Fe on Al's site in zinc-blende AlAs (space group F-43m) (in its lowest form at each charge) was studied in DFT-r2SCAN (remark: not checked against measurements), where its lowest principal value of the elastic dipole tensor for q = -1, EF = E_VBM (positive = expansive) equals -0.1 eV, its intermediate principal double-force moment of the defect (elastic dipole, positive = expansive), charge -1, Fermi level at the top of the valence band equals -0.1 eV and its highest elastic dipole principal value for the defect with charge -1, Fermi level at the top of the valence band (expansion positive) equals 0.9 eV. Within DFT-r2SCAN, a Si–Si defect pair (Si_B–Si_B) in zinc-blende boron monoarsenide (in its lowest form at each charge) (remark: the pair may not be bound; not checked against measurements) is found to have a lowest principal value of the elastic dipole tensor for q = +2, EF = E_VBM (positive = expansive) of 24.1 eV, an intermediate principal double-force moment of the defect (elastic dipole, positive = expansive), charge +2, Fermi level at the top of the valence band of 25.7 eV and a highest elastic dipole principal value for the defect with charge +2, Fermi level at the top of the valence band (expansion positive) of 25.7 eV. A Co–Zn defect pair (Co_i–Zn_Si) in elemental silicon-I (in its lowest form at each charge) was studied in DFT-r2SCAN (remark: the spin is unsure), where its lowest principal value of the elastic dipole tensor for q = +1, EF = E_VBM (positive = expansive) equals -1.9 eV, its intermediate principal double-force moment of the defect (elastic dipole, positive = expansive), charge +1, Fermi level at the top of the valence band equals -1.9 eV and its highest elastic dipole principal value for the defect with charge +1, Fermi level at the top of the valence band (expansion positive) equals 9.2 eV. A H–Mg defect pair (H_i–Mg_C) in carbon (C) (space group Fd-3m) (in its lowest form at each charge) was studied in DD-r²SCAN, where its P_min (q = 0), lowest principal value of the elastic dipole tensor Pij (P > 0 for expansion) equals 27.7 eV, its intermediate eigenvalue of the elastic dipole tensor in charge state 0 (positive for lattice expansion) equals 40.2 eV and its largest eigenvalue of the defect force-dipole tensor at charge 0 (positive when the defect expands the lattice) equals 45.0 eV. A N–N defect pair (N_O–N_O) in hafnon (hafnium orthosilicate) (in its lowest form at each charge) was studied in DFT-r2SCAN (remark: the pair may not be bound; not checked against measurements), where its lowest principal value of the elastic dipole tensor for q = -2, EF = E_VBM (positive = expansive) equals 8.1 eV, its intermediate principal double-force moment of the defect (elastic dipole, positive = expansive), charge -2, Fermi level at the top of the valence band equals 9.3 eV and its highest elastic dipole principal value for the defect with charge -2, Fermi level at the top of the valence band (expansion positive) equals 15.4 eV. A P–As defect pair (P_N–As_N) in wurtzite gallium(III) nitride (space group P63mc) (in its lowest form at each charge) was studied in DD-r²SCAN (remark: not checked against measurements), where its P_min (q = 0), lowest principal value of the elastic dipole tensor Pij (P > 0 for expansion) equals 39.3 eV, its intermediate eigenvalue of the elastic dipole tensor in charge state 0 (positive for lattice expansion) equals 40.3 eV and its largest eigenvalue of the defect force-dipole tensor at charge 0 (positive when the defect expands the lattice) equals 42.7 eV. A Ti–La defect pair (Ti_Hf–La_Zr) in hafnium zirconate (HfZrO4) (space group Pc) (an ordered alloy, in its lowest form at each charge) was studied in DFT-r2SCAN (remark: the supercell may bias an open shell's anisotropy; not checked against measurements), where its lowest principal value of the elastic dipole tensor for q = -2, EF = E_VBM (positive = expansive) equals 11.6 eV, its intermediate principal double-force moment of the defect (elastic dipole, positive = expansive), charge -2, Fermi level at the top of the valence band equals 16.5 eV and its highest elastic dipole principal value for the defect with charge -2, Fermi level at the top of the valence band (expansion positive) equals 25.2 eV. Within DFT-r2SCAN, interstitial vanadium (V, which isn't a vacancy) in α-Al2O3 (space group R-3c) (in the lowest form on its migration path) (remark: the supercell may bias an open shell's anisotropy; not checked against measurements) is found to have a lowest principal value of the elastic dipole tensor for q = +2, EF = E_VBM (positive = expansive) of 12.2 eV, an intermediate principal double-force moment of the defect (elastic dipole, positive = expansive), charge +2, Fermi level at the top of the valence band of 12.2 eV and a highest elastic dipole principal value for the defect with charge +2, Fermi level at the top of the valence band (expansion positive) of 42.3 eV. Within DFT-HSE06, Zr on Si's site next to interstitial K in alpha-quartz SiO2 (space group P3221) (in its lowest form at each charge) (remark: depends on the cell's size; not checked against measurements) is found to have a lowest principal value of the elastic dipole tensor for q = +1, EF = E_VBM (positive = expansive) of 3.9 eV, an intermediate principal double-force moment of the defect (elastic dipole, positive = expansive), charge +1, Fermi level at the top of the valence band of 9.4 eV and a highest elastic dipole principal value for the defect with charge +1, Fermi level at the top of the valence band (expansion positive) of 17.2 eV. O on C's site next to a vacancy of Si in 3C-SiC (space group F-43m) (in its lowest form at each charge) was studied in DD-r²SCAN (remark: not checked against measurements), where its lowest principal value of the elastic dipole tensor for q = -1, EF = E_VBM (positive = expansive) equals -6.1 eV, its intermediate principal double-force moment of the defect (elastic dipole, positive = expansive), charge -1, Fermi level at the top of the valence band equals 0.6 eV and its highest elastic dipole principal value for the defect with charge -1, Fermi level at the top of the valence band (expansion positive) equals 3.0 eV. Within HSEsol, a Ta–In defect pair (Ta_Hf–In_Hf) in monoclinic hafnium dioxide (space group P21/c) (in its lowest form at each charge) (remark: the supercell may bias an open shell's anisotropy; not checked against measurements) is found to have a lowest principal value of the elastic dipole tensor for q = -1, EF = E_VBM (positive = expansive) of -1.2 eV, an intermediate principal double-force moment of the defect (elastic dipole, positive = expansive), charge -1, Fermi level at the top of the valence band of 3.2 eV and a highest elastic dipole principal value for the defect with charge -1, Fermi level at the top of the valence band (expansion positive) of 6.0 eV. Within DD-r²SCAN, Fe on the Sn site in rutile stannic oxide (space group P42/mnm) (in its lowest form at each charge) (remark: the supercell may bias an open shell's anisotropy; not checked against measurements) is found to have a lowest principal value of the elastic dipole tensor for q = -1, EF = E_VBM (positive = expansive) of -4.9 eV, an intermediate principal double-force moment of the defect (elastic dipole, positive = expansive), charge -1, Fermi level at the top of the valence band of -3.3 eV and a highest elastic dipole principal value for the defect with charge -1, Fermi level at the top of the valence band (expansion positive) of -1.1 eV. A Zr–O defect pair (Zr_Al–O_N) in 2H-aluminium nitride (in its lowest form at each charge) was studied in DFT-r2SCAN (remark: not checked against measurements), where its lowest principal value of the elastic dipole tensor for q = +1, EF = E_VBM (positive = expansive) equals 10.0 eV, its intermediate principal double-force moment of the defect (elastic dipole, positive = expansive), charge +1, Fermi level at the top of the valence band equals 10.5 eV and its highest elastic dipole principal value for the defect with charge +1, Fermi level at the top of the valence band (expansion positive) equals 12.3 eV. A vacancy–Sn defect pair (V_Si–Sn_Ge) in zinc-blende SiGe (an ordered alloy, in its lowest form at each charge) was studied in DFT-r2SCAN (remark: the spin is unsure; not checked against measurements), where its P_min (q = 0), lowest principal value of the elastic dipole tensor Pij (P > 0 for expansion) equals -16.0 eV, its intermediate eigenvalue of the elastic dipole tensor in charge state 0 (positive for lattice expansion) equals -0.1 eV and its largest eigenvalue of the defect force-dipole tensor at charge 0 (positive when the defect expands the lattice) equals -0.1 eV. Interstitial La in C-type scandium(III) oxide (in the lowest form on its migration path) was studied in DFT-r2SCAN (remark: a rival form or path lies close; not checked against measurements), where its lowest principal value of the elastic dipole tensor for q = +3, EF = E_VBM (positive = expansive) equals 21.6 eV, its intermediate principal double-force moment of the defect (elastic dipole, positive = expansive), charge +3, Fermi level at the top of the valence band equals 24.0 eV and its highest elastic dipole principal value for the defect with charge +3, Fermi level at the top of the valence band (expansion positive) equals 24.0 eV. A vacancy–Be defect pair (V_Mg–Be_Mg) in magnesia (MgO) (space group Fm-3m) (in the lowest form on its migration path) was studied in DFT-PBEsol (remark: a rival form or path lies close; not checked against measurements), where its lowest principal value of the elastic dipole tensor for q = -2, EF = E_VBM (positive = expansive) equals -1.2 eV, its intermediate principal double-force moment of the defect (elastic dipole, positive = expansive), charge -2, Fermi level at the top of the valence band equals 0.3 eV and its highest elastic dipole principal value for the defect with charge -2, Fermi level at the top of the valence band (expansion positive) equals 4.8 eV. Within DFT-r2SCAN, a Sn–P defect pair (Sn_In–P_In) in ZB indium(III) phosphide (in its lowest form at each charge) (remark: the pair may not be bound) is found to have a lowest principal value of the elastic dipole tensor for q = +2, EF = E_VBM (positive = expansive) of -6.1 eV, an intermediate principal double-force moment of the defect (elastic dipole, positive = expansive), charge +2, Fermi level at the top of the valence band of -5.7 eV and a highest elastic dipole principal value for the defect with charge +2, Fermi level at the top of the valence band (expansion positive) of 3.2 eV. Within DFT-r2SCAN, a H–Zn defect pair (H_i–Zn_Ga) in zinc-blende gallium(III) arsenide (space group F-43m) (in its lowest form at each charge) is found to have a P_min (q = 0), lowest principal value of the elastic dipole tensor Pij (P > 0 for expansion) of 3.7 eV, an intermediate eigenvalue of the elastic dipole tensor in charge state 0 (positive for lattice expansion) of 3.7 eV and a largest eigenvalue of the defect force-dipole tensor at charge 0 (positive when the defect expands the lattice) of 5.5 eV. Within DD-r²SCAN, a vacancy–Te defect pair (V_Ga–Te_As) in CuAu-type GaInAs2 (an ordered alloy, in its lowest form at each charge) (remark: not checked against measurements) is found to have a lowest principal value of the elastic dipole tensor for q = -1, EF = E_VBM (positive = expansive) of -3.5 eV, an intermediate principal double-force moment of the defect (elastic dipole, positive = expansive), charge -1, Fermi level at the top of the valence band of 0.3 eV and a highest elastic dipole principal value for the defect with charge -1, Fermi level at the top of the valence band (expansion positive) of 0.9 eV. A Mo–Mg defect pair (Mo_In–Mg_In) in bixbyite indium sesquioxide (in its lowest form at each charge) was studied in DD-r²SCAN (remark: not checked against measurements), where its lowest principal value of the elastic dipole tensor for q = +2, EF = E_VBM (positive = expansive) equals -7.5 eV, its intermediate principal double-force moment of the defect (elastic dipole, positive = expansive), charge +2, Fermi level at the top of the valence band equals -6.8 eV and its highest elastic dipole principal value for the defect with charge +2, Fermi level at the top of the valence band (expansion positive) equals -6.1 eV. A H–vacancy defect pair (H_i–V_Zn) in sphalerite zinc telluride (in its lowest form at each charge) was studied in DFT-r2SCAN (remark: not checked against measurements), where its P_min (q = 0), lowest principal value of the elastic dipole tensor Pij (P > 0 for expansion) equals -4.6 eV, its intermediate eigenvalue of the elastic dipole tensor in charge state 0 (positive for lattice expansion) equals -1.1 eV and its largest eigenvalue of the defect force-dipole tensor at charge 0 (positive when the defect expands the lattice) equals -0.5 eV. Within DFT-r2SCAN, a Sn–Be defect pair (Sn_Ga–Be_Ga) in monoclinic gallia (in its lowest form at each charge) (remark: the supercell may bias an open shell's anisotropy; not checked against measurements) is found to have a lowest principal value of the elastic dipole tensor for q = +1, EF = E_VBM (positive = expansive) of -1.8 eV, an intermediate principal double-force moment of the defect (elastic dipole, positive = expansive), charge +1, Fermi level at the top of the valence band of -1.1 eV and a highest elastic dipole principal value for the defect with charge +1, Fermi level at the top of the valence band (expansion positive) of 0.5 eV. A S–Al defect pair (S_Ge–Al_Ge) in diamond-cubic germanium (space group Fd-3m) (in its lowest form at each charge) was studied in DD-r²SCAN, where its lowest principal value of the elastic dipole tensor for q = -1, EF = E_VBM (positive = expansive) equals -3.6 eV, its intermediate principal double-force moment of the defect (elastic dipole, positive = expansive), charge -1, Fermi level at the top of the valence band equals -1.9 eV and its highest elastic dipole principal value for the defect with charge -1, Fermi level at the top of the valence band (expansion positive) equals 10.7 eV. Interstitial He in disilicon dinitride oxide (Si2N2O) (space group Cmc21) (in the lowest form on its migration path) was studied in DFT-HSE06 (remark: not checked against measurements), where its P_min (q = 0), lowest principal value of the elastic dipole tensor Pij (P > 0 for expansion) equals 2.2 eV, its intermediate eigenvalue of the elastic dipole tensor in charge state 0 (positive for lattice expansion) equals 2.4 eV and its largest eigenvalue of the defect force-dipole tensor at charge 0 (positive when the defect expands the lattice) equals 3.7 eV. Within DD-r²SCAN, a vacancy–Hf defect pair (V_O–Hf_Ge) in α-quartz germanium oxide (space group P3121) (in its lowest form at each charge) (remark: the pair may not be bound; not checked against measurements) is found to have a P_min (q = 0), lowest principal value of the elastic dipole tensor Pij (P > 0 for expansion) of -0.7 eV, an intermediate eigenvalue of the elastic dipole tensor in charge state 0 (positive for lattice expansion) of -0.3 eV and a largest eigenvalue of the defect force-dipole tensor at charge 0 (positive when the defect expands the lattice) of 6.3 eV. Interstitial Sb in cubic yttrium(III) oxide (space group Ia-3) (in the lowest form on its migration path) was studied in DFT-r2SCAN (remark: a rival form or path lies close; not checked against measurements), where its lowest principal value of the elastic dipole tensor for q = -1, EF = E_VBM (positive = expansive) equals 13.1 eV, its intermediate principal double-force moment of the defect (elastic dipole, positive = expansive), charge -1, Fermi level at the top of the valence band equals 30.6 eV and its highest elastic dipole principal value for the defect with charge -1, Fermi level at the top of the valence band (expansion positive) equals 36.0 eV.